## Cu3Ge (space group I4/mmm)
DFT (r2SCAN) results
shortest Cu–Cu distance: 2.59 Å
nearest-neighbour Cu–Ge distance: 2.59 Å

## ZnCuTe2 (space group R3m)
r²SCAN+rVV10 results
nearest-neighbour Cu–Te distance: 2.54 Å
nearest-neighbour Zn–Te distance: 2.60 Å